Relaxed structures from a DFT study of As on Ga's site at the perfect screw dislocation in GaP (F-43m)

They can include metastable forms and reference structures, such as a clean host or a free molecule. Learned potentials proposed many of the starting structures, and made any amorphous part.

The defect in the dipole's cell (AsGa287P288), relaxed in r2SCAN:
576
Lattice="20.4179 -18.8984 1.9269 19.8643 18.8984 -1.9277 0 0 15.4207" pbc="T T T"
Ga 28.949 9.847 -0.95
P 13.312 8.98 -0.706
P 26.707 9.119 -0.746
P 24.45 6.061 -0.618
Ga 13.307 6.621 -0.642
Ga 15.535 9.787 -0.572
Ga 22.229 9.881 -0.566
Ga 24.452 13.041 -0.583
P 17.795 5.894 -0.49
Ga 20.014 6.708 -0.488
P 20.006 9.068 -0.52
P 15.533 12.148 -0.534
P 22.223 12.24 -0.498
Ga 17.752 12.96 -0.457
Ga 17.822 3.537 -0.353
P 17.731 15.319 -0.313
Ga 19.942 16.141 -0.29
P 13.649 -0.485 0.048
Ga 39.15 0.389 0.021
P 19.868 18.495 -0.032
Ga 5.564 0.459 0.097
Ga 28.85 0.534 0.282
P 24.716 -3.518 0.4
Ga 13.585 -2.841 0.37
P 5.473 2.805 0.372
Ga 34.575 3.47 0.404
Ga 26.917 -2.674 0.61
P 32.35 2.631 0.557
Ga 7.699 3.55 0.613
Ga 11.356 -6.049 0.739
P 11.402 -3.731 0.661
P 7.701 5.919 0.72
P 29.229 -6.695 0.84
Ga 30.074 6.689 0.849
P 30.083 9.053 0.931
Ga 9.934 6.661 1.038
P 9.941 9.025 0.967
P 9.095 -6.692 1.065
P 27.82 6.014 1.139
Ga 31.443 -5.91 1.173
Ga 27.8 3.683 1.191
Ga 12.18 9.777 1.176
Ga 25.59 9.894 1.225
P 31.424 -3.515 1.269
P 12.239 2.677 1.297
P 25.525 2.987 1.306
P 14.439 5.856 1.328
P 23.355 9.113 1.349
P 25.592 12.26 1.3
Ga 6.771 -2.66 1.448
P 21.137 5.935 1.449
Ga 16.663 6.66 1.417
Ga 23.354 6.756 1.364
P 16.656 9.021 1.372
Ga 18.879 9.831 1.412
Ga 14.404 12.932 1.38
P 4.557 -3.494 1.514
Ga 33.665 -2.808 1.532
P 10.308 -0.552 1.504
Ga 14.453 3.494 1.469
P 18.869 12.19 1.465
Ga 21.09 13.002 1.456
P 18.946 2.75 1.609
Ga 21.155 3.575 1.577
P 21.058 15.359 1.612
P 33.515 -0.458 1.83
Ga 12.447 0.353 1.848
P 23.471 -0.346 1.879
Ga 2.195 0.422 1.924
Ga 19.039 0.399 1.898
Ga 35.761 0.359 1.926
As 25.639 0.63 1.93
P 16.836 -0.43 1.95
P 6.687 -0.323 2.005
P 19.217 -16.155 2.199
Ga 21.433 -15.338 2.216
P 21.388 -3.515 2.225
Ga 16.898 -2.787 2.195
P 14.684 -3.602 2.317
Ga 23.638 -2.729 2.294
P 35.717 2.706 2.285
Ga 4.357 3.582 2.312
P 21.41 -12.979 2.352
Ga 16.931 -12.247 2.392
Ga 23.634 -12.178 2.429
P 16.933 -9.881 2.444
Ga 19.16 -9.07 2.401
P 19.162 -6.703 2.356
Ga 14.689 -5.961 2.444
Ga 21.389 -5.888 2.371
P 14.702 -13.058 2.482
P 23.634 -9.816 2.462
P 25.871 -6.659 2.536
Ga 10.203 -2.799 2.498
Ga 12.459 -9.107 2.647
Ga 25.862 -9.017 2.597
P 28.147 -3.551 2.611
P 8.825 2.882 2.627
Ga 31.171 3.467 2.608
P 12.466 -6.751 2.664
Ga 28.121 -5.908 2.726
P 31.2 5.846 2.708
Ga 28.822 0.483 2.912
Ga 8.746 0.561 2.898
Ga 28.951 9.856 2.909
P 11.079 5.864 3.032
P 32.602 -6.765 3.094
Ga 7.968 -5.858 3.053
P 28.901 2.832 3.087
Ga 11.079 3.493 3.124
Ga 26.709 6.744 3.121
P 26.712 9.105 3.124
P 7.992 -3.482 3.217
Ga 13.307 6.646 3.216
P 13.299 9.013 3.153
Ga 30.347 -2.832 3.278
P 24.481 5.964 3.277
P 20.004 9.059 3.337
Ga 15.528 9.799 3.284
Ga 22.227 9.871 3.295
P 15.521 12.161 3.322
Ga 24.449 13.032 3.268
P 34.815 -3.607 3.436
Ga 24.496 3.605 3.355
P 17.787 5.882 3.366
Ga 20.009 6.698 3.372
P 22.222 12.23 3.357
Ga 17.743 12.969 3.4
Ga 3.408 -2.721 3.5
P 15.59 2.703 3.453
P 22.286 2.788 3.518
Ga 17.81 3.521 3.505
P 17.715 15.329 3.546
Ga 37.026 -2.79 3.554
Ga 19.928 16.148 3.572
P 26.883 -0.621 3.841
P 3.264 -0.376 3.833
P 20.18 -0.401 3.835
P 36.958 -0.433 3.793
Ga 15.639 0.358 3.819
Ga 22.375 0.437 3.816
Ga 39.163 0.389 3.843
P 19.841 18.502 3.836
P 13.392 -0.458 3.92
Ga 32.575 0.346 3.906
Ga 5.446 0.426 3.919
P 22.559 -16.123 4.121
P 18.024 -3.577 4.134
Ga 20.238 -2.758 4.114
Ga 18.078 -15.381 4.155
Ga 13.533 -2.808 4.223
P 5.484 2.796 4.23
P 18.058 -13.019 4.298
Ga 20.283 -12.21 4.287
P 20.278 -9.848 4.331
P 22.504 -6.685 4.322
Ga 18.037 -5.938 4.276
P 24.757 -3.537 4.283
P 30.449 -0.578 4.261
Ga 34.573 3.492 4.271
P 24.756 -12.959 4.362
Ga 15.81 -9.112 4.388
Ga 22.505 -9.046 4.373
P 15.815 -6.75 4.356
Ga 24.732 -5.89 4.424
P 32.352 2.674 4.437
Ga 13.573 -12.28 4.453
Ga 26.983 -12.178 4.537
P 13.586 -9.918 4.525
P 26.986 -9.823 4.549
P 11.285 -3.508 4.497
Ga 27.033 -2.83 4.503
Ga 7.689 3.666 4.51
Ga 11.304 -5.903 4.588
P 7.683 5.995 4.591
P 29.239 -6.734 4.717
Ga 30.064 6.661 4.7
Ga 29.227 -9.087 4.777
P 9.944 9.031 4.834
P 30.077 9.031 4.779
P 9.084 -6.673 4.927
Ga 9.938 6.671 4.897
Ga 31.496 -6.071 5.026
P 27.833 5.914 5.008
P 31.55 -3.753 5.109
Ga 27.821 3.537 5.103
Ga 12.18 9.779 5.069
Ga 25.579 9.892 5.078
P 12.225 2.629 5.182
P 14.431 5.838 5.18
Ga 23.359 6.727 5.219
P 16.653 9.017 5.222
P 23.354 9.09 5.202
P 25.576 12.25 5.158
Ga 6.788 -2.698 5.277
P 25.612 2.743 5.278
Ga 14.446 3.469 5.331
P 21.137 5.924 5.303
Ga 16.656 6.653 5.272
Ga 18.877 9.829 5.265
P 18.871 12.192 5.315
Ga 14.405 12.928 5.253
Ga 21.094 13.006 5.307
P 4.562 -3.509 5.363
Ga 33.724 -2.847 5.387
Ga 21.161 3.564 5.432
Ga 8.718 0.518 5.516
P 18.949 2.744 5.459
P 21.067 15.366 5.46
Ga 25.741 0.376 5.611
P 33.779 -0.49 5.705
P 16.836 -0.44 5.741
Ga 19.035 0.389 5.714
P 6.578 -0.373 5.793
P 23.499 -0.382 5.759
Ga 2.187 0.422 5.81
Ga 35.927 0.363 5.787
Ga 12.357 0.316 5.915
P 19.216 -16.157 6.047
Ga 16.888 -2.794 6.033
Ga 21.432 -15.344 6.066
P 14.675 -3.613 6.139
P 21.356 -3.545 6.077
Ga 23.576 -2.734 6.115
P 35.743 2.705 6.131
P 21.41 -12.985 6.205
Ga 16.932 -12.242 6.249
P 19.153 -6.713 6.216
Ga 21.377 -5.906 6.224
Ga 4.354 3.582 6.153
P 14.705 -13.044 6.348
Ga 23.634 -12.183 6.284
P 16.931 -9.88 6.305
P 23.628 -9.825 6.316
Ga 19.156 -9.075 6.259
Ga 14.684 -5.973 6.283
P 25.861 -6.69 6.391
P 8.82 2.756 6.418
Ga 12.45 -9.118 6.467
Ga 25.86 -9.046 6.451
P 12.455 -6.756 6.459
P 28.147 -3.632 6.493
Ga 31.166 3.493 6.494
Ga 28.109 -5.969 6.609
Ga 10.201 -2.896 6.566
P 30.427 -0.599 6.562
P 31.197 5.864 6.571
Ga 28.944 9.834 6.76
Ga 7.947 -5.874 6.921
Ga 30.372 -2.926 6.932
P 10.295 -0.572 6.91
P 11.065 5.858 6.886
Ga 26.7 6.739 6.945
P 32.599 -6.762 7.014
P 28.947 2.747 7.017
Ga 11.039 3.492 6.956
P 13.31 8.978 7.009
P 26.704 9.094 6.965
P 7.952 -3.512 7.103
P 24.485 5.922 7.124
Ga 13.305 6.62 7.07
Ga 15.532 9.787 7.14
Ga 22.231 9.872 7.143
Ga 24.451 13.038 7.127
Ga 24.505 3.549 7.224
P 17.794 5.89 7.219
Ga 20.015 6.701 7.224
P 20.006 9.062 7.19
P 15.531 12.148 7.179
P 22.223 12.234 7.211
P 34.81 -3.612 7.329
Ga 3.42 -2.712 7.349
P 15.615 2.707 7.312
Ga 17.749 12.963 7.254
Ga 37.018 -2.791 7.428
P 22.28 2.769 7.373
Ga 17.824 3.531 7.356
P 17.729 15.321 7.4
Ga 19.939 16.146 7.421
Ga 32.485 0.307 7.545
Ga 22.339 0.413 7.633
P 3.344 -0.364 7.693
P 20.13 -0.405 7.689
P 26.72 -0.401 7.679
P 36.956 -0.438 7.712
Ga 15.8 0.365 7.665
Ga 39.151 0.391 7.731
P 19.866 18.499 7.679
P 13.648 -0.488 7.754
Ga 5.563 0.458 7.809
Ga 28.851 0.508 7.941
P 22.553 -16.121 7.98
Ga 18.09 -15.37 8.009
P 18 -3.576 7.987
Ga 20.215 -2.76 7.961
Ga 20.289 -12.207 8.14
Ga 18.023 -5.937 8.131
P 24.711 -3.525 8.111
Ga 13.583 -2.844 8.079
P 5.472 2.804 8.084
Ga 34.576 3.467 8.112
P 18.066 -13.013 8.151
P 24.757 -12.957 8.222
P 20.282 -9.847 8.185
Ga 15.801 -9.105 8.245
Ga 22.508 -9.043 8.228
P 15.799 -6.742 8.213
P 22.503 -6.683 8.175
Ga 26.938 -2.719 8.235
Ga 13.568 -12.257 8.312
Ga 24.731 -5.885 8.271
P 32.354 2.626 8.265
Ga 7.699 3.549 8.325
Ga 26.979 -12.159 8.425
P 13.569 -9.887 8.381
P 26.987 -9.806 8.422
Ga 11.352 -6.055 8.448
P 11.4 -3.736 8.37
P 7.701 5.918 8.434
P 29.239 -6.724 8.592
Ga 30.075 6.683 8.562
P 30.082 9.048 8.642
Ga 29.235 -9.083 8.652
P 9.943 9.022 8.697
P 9.091 -6.703 8.774
Ga 9.934 6.657 8.759
Ga 31.451 -5.924 8.893
Ga 27.826 3.667 8.924
P 27.822 6 8.853
Ga 12.181 9.774 8.894
Ga 25.589 9.886 8.93
P 31.434 -3.529 8.995
P 12.238 2.673 9.007
P 14.438 5.854 9.038
P 23.359 9.09 9.048
P 25.592 12.253 9.007
Ga 16.661 6.659 9.124
Ga 23.365 6.725 9.057
P 16.655 9.02 9.081
Ga 18.877 9.832 9.118
Ga 14.406 12.931 9.096
P 4.556 -3.496 9.224
Ga 6.77 -2.663 9.159
P 10.309 -0.554 9.214
P 25.623 2.789 9.171
Ga 14.452 3.491 9.177
P 21.14 5.922 9.154
P 18.869 12.192 9.173
Ga 21.087 13.008 9.159
Ga 33.672 -2.813 9.25
P 18.947 2.743 9.317
Ga 21.16 3.561 9.283
P 21.057 15.364 9.319
P 33.518 -0.461 9.543
Ga 25.596 0.421 9.549
P 23.414 -0.383 9.618
Ga 12.449 0.35 9.557
Ga 2.195 0.425 9.635
Ga 19.031 0.39 9.603
Ga 35.763 0.359 9.638
P 16.828 -0.435 9.659
P 6.688 -0.325 9.715
P 19.216 -16.152 9.907
Ga 21.433 -15.336 9.926
P 21.342 -3.548 9.924
Ga 16.893 -2.791 9.904
P 14.679 -3.605 10.027
Ga 23.556 -2.729 9.968
P 35.72 2.708 9.995
Ga 4.358 3.587 10.023
P 21.411 -12.976 10.062
Ga 16.929 -12.251 10.101
Ga 23.635 -12.174 10.139
Ga 19.154 -9.079 10.111
P 19.149 -6.716 10.066
Ga 21.371 -5.907 10.076
P 14.702 -13.06 10.192
P 16.929 -9.886 10.155
P 23.635 -9.811 10.172
P 25.867 -6.645 10.245
Ga 14.686 -5.964 10.154
Ga 10.203 -2.802 10.208
Ga 25.862 -9.007 10.308
P 28.126 -3.488 10.3
P 8.826 2.88 10.338
Ga 31.212 3.495 10.323
Ga 12.457 -9.109 10.357
P 12.463 -6.753 10.374
Ga 28.106 -5.867 10.439
P 31.217 5.866 10.421
Ga 8.748 0.559 10.608
Ga 28.882 0.564 10.563
Ga 28.951 9.857 10.618
P 11.083 5.858 10.745
P 32.603 -6.767 10.815
Ga 7.967 -5.862 10.762
P 28.957 2.888 10.814
Ga 11.08 3.488 10.836
Ga 26.707 6.744 10.827
P 26.712 9.105 10.832
P 7.992 -3.485 10.926
Ga 13.309 6.644 10.928
P 13.302 9.011 10.866
Ga 30.339 -2.804 10.982
P 24.477 5.965 10.983
P 20.003 9.061 11.039
Ga 15.531 9.798 10.995
Ga 22.222 9.882 10.981
P 15.524 12.16 11.034
Ga 24.45 13.033 10.973
Ga 24.49 3.605 11.07
P 17.785 5.881 11.071
Ga 20.005 6.7 11.07
P 22.221 12.238 11.056
Ga 17.745 12.969 11.11
P 34.813 -3.608 11.156
Ga 3.408 -2.719 11.209
P 15.586 2.701 11.161
P 22.28 2.786 11.229
Ga 17.804 3.52 11.207
Ga 37.024 -2.789 11.269
P 17.717 15.329 11.257
Ga 19.93 16.149 11.281
P 3.265 -0.374 11.543
P 36.954 -0.432 11.508
P 26.829 -0.309 11.498
Ga 15.64 0.356 11.53
Ga 22.337 0.433 11.511
P 19.842 18.503 11.546
P 13.393 -0.46 11.632
P 20.151 -0.403 11.556
Ga 5.447 0.428 11.628
Ga 32.572 0.352 11.616
Ga 39.161 0.391 11.556
P 22.559 -16.12 11.831
P 18.017 -3.579 11.846
Ga 20.228 -2.758 11.822
Ga 18.08 -15.379 11.865
Ga 13.534 -2.809 11.936
P 5.485 2.798 11.939
P 18.06 -13.016 12.008
Ga 20.285 -12.205 11.998
P 20.281 -9.843 12.041
P 22.503 -6.671 12.03
Ga 18.035 -5.939 11.987
P 24.704 -3.496 11.962
P 30.434 -0.553 11.962
Ga 34.587 3.496 11.984
P 24.757 -12.953 12.073
Ga 15.814 -9.108 12.099
Ga 22.508 -9.036 12.084
P 15.815 -6.747 12.067
Ga 24.73 -5.862 12.127
Ga 26.914 -2.649 12.07
Ga 13.586 -12.268 12.163
Ga 26.984 -12.17 12.249
P 13.591 -9.91 12.236
P 11.286 -3.508 12.208
P 32.371 2.681 12.152
Ga 7.69 3.668 12.219
P 26.985 -9.811 12.259
Ga 11.305 -5.903 12.298
P 7.685 5.997 12.299
P 29.223 -6.689 12.431
Ga 30.073 6.676 12.41
Ga 29.218 -9.057 12.492
P 9.945 9.038 12.534
P 30.081 9.043 12.49
P 9.084 -6.673 12.637
Ga 9.939 6.675 12.603
Ga 31.49 -6.053 12.736
P 27.839 5.939 12.72
P 31.527 -3.734 12.822
Ga 27.834 3.569 12.82
Ga 12.18 9.786 12.776
Ga 25.58 9.903 12.782
P 12.227 2.627 12.893
P 14.434 5.837 12.891
Ga 23.333 6.787 12.889
P 16.657 9.016 12.932
P 23.343 9.133 12.893
P 25.578 12.259 12.866
Ga 6.79 -2.697 12.986
P 25.593 2.852 13.017
Ga 14.447 3.468 13.042
P 21.128 5.94 13.003
Ga 16.659 6.652 12.98
Ga 18.881 9.829 12.971
P 18.874 12.191 13.024
Ga 14.405 12.929 12.962
Ga 21.096 13.006 13.014
P 4.564 -3.508 13.071
Ga 33.71 -2.842 13.1
Ga 21.137 3.581 13.122
Ga 8.719 0.519 13.226
P 18.935 2.749 13.164
P 21.07 15.366 13.168
P 33.765 -0.486 13.421
Ga 19.029 0.395 13.435
Ga 25.667 0.519 13.372
P 6.58 -0.372 13.502
P 16.833 -0.438 13.46
P 23.484 -0.36 13.459
Ga 2.187 0.424 13.52
Ga 35.919 0.364 13.5
Ga 12.359 0.316 13.627
Ga 16.893 -2.791 13.749
P 19.218 -16.154 13.758
Ga 21.434 -15.34 13.777
P 21.356 -3.533 13.789
Ga 23.571 -2.711 13.834
P 35.747 2.706 13.847
P 21.413 -12.98 13.916
P 19.157 -6.706 13.927
Ga 21.381 -5.896 13.937
P 14.679 -3.61 13.853
Ga 4.355 3.584 13.862
Ga 16.937 -12.238 13.96
Ga 23.637 -12.174 13.995
P 16.935 -9.875 14.015
P 23.633 -9.812 14.027
Ga 19.161 -9.069 13.97
Ga 14.688 -5.969 13.996
P 14.712 -13.04 14.059
P 25.858 -6.659 14.093
P 8.821 2.757 14.127
Ga 12.456 -9.111 14.178
Ga 25.863 -9.024 14.159
P 12.459 -6.75 14.17
P 28.067 -3.468 14.158
Ga 31.17 3.5 14.203
Ga 28.079 -5.852 14.291
Ga 10.203 -2.893 14.277
P 30.4 -0.566 14.273
P 31.201 5.871 14.281
Ga 7.949 -5.869 14.63
Ga 30.334 -2.89 14.632
P 10.296 -0.569 14.62
P 11.067 5.859 14.591
P 32.597 -6.754 14.72
P 28.948 2.757 14.73
Ga 11.04 3.493 14.664
Ga 26.702 6.77 14.652
P 7.953 -3.507 14.813
Ga 24.42 3.74 14.851
P 34.807 -3.611 15.036
P 15.614 2.71 15.024
Ga 37.017 -2.792 15.137
Ga 3.422 -2.712 15.058
P 22.259 2.821 15.064
Ga 32.47 0.319 15.259
Ga 22.357 0.471 15.325
P 3.345 -0.364 15.401
P 20.153 -0.383 15.409
P 36.954 -0.438 15.422
P 26.653 -0.314 15.442
Ga 15.799 0.368 15.381
P 22.554 -16.119 15.69
Ga 18.094 -15.369 15.722
P 18.018 -3.564 15.703
Ga 20.237 -2.741 15.684
Ga 18.033 -5.927 15.844
P 18.068 -13.011 15.864
P 24.759 -12.954 15.93
Ga 20.291 -12.203 15.852
P 20.285 -9.842 15.896
Ga 22.51 -9.037 15.941
P 15.807 -6.735 15.924
P 22.507 -6.674 15.888
Ga 13.573 -12.252 16.022
Ga 15.806 -9.099 15.955
Ga 24.737 -5.882 15.988
Ga 26.981 -12.154 16.131
P 13.573 -9.882 16.091
P 26.988 -9.8 16.125
Ga 29.232 -9.061 16.338
